{"compound": "amorphous oxide of Ga and Zn in the atomic ratio 5:1", "system": "O atom (bonded to 2 Ga and 1 Zn; 2.80 Å from the defect) (the higher in coupling of 2 such) at interstitial H (charge -1; as H on metal; nearest metals Zn at 1.6 Å, Ga at 1.8 Å, Ga at 2.7 Å, Ga at 2.8 Å and Ga at 2.8 Å)", "method": "HSE06 on r²SCAN geometries", "remark": "such values missed their lab check; a learned potential made the glass; usually not the lowest form at this charge", "¹⁷O NMR quadrupolar coupling parameter C_Q [MHz]": 5.47}
{"compound": "amorphous oxide of In and Ga in the atomic ratio 1:5", "system": "O atom (bonded to 3 Ga; 3.65 Å from the defect) at interstitial H (charge +1; as a hydroxyl; nearest metals Ga at 2.3 Å, Ga at 2.5 Å, Ga at 2.5 Å, Ga at 2.7 Å and Ga at 3.2 Å)", "method": "HSE06 on r²SCAN geometries", "remark": "such values missed their lab check; a learned potential made the glass", "¹⁷O NMR quadrupolar coupling parameter C_Q [MHz]": 5.65}